Simulation summary

At the HSE06 (partly with r2SCAN force constants) + T-matrix and Boltzmann transport level, interstitial Cu in zinc-blende GeSi (ordered host, 1×10²⁰ defects per cm³ in charge state +1, excluding free-carrier scattering) (remark: the same calculation in r2SCAN missed its lab check on dopants that give free carriers; the real, disordered material conducts heat much less well) shows a lattice contribution to thermal conductivity at 300 K including boundary scattering with Lb = 20 nm of 8.38 W/m·K, a lattice contribution to thermal conductivity at 300 K including boundary scattering with Lb = 100 nm of 17.6 W/m·K and a lattice contribution to thermal conductivity at 300 K including boundary scattering with Lb = 1000 nm of 30.1 W/m·K.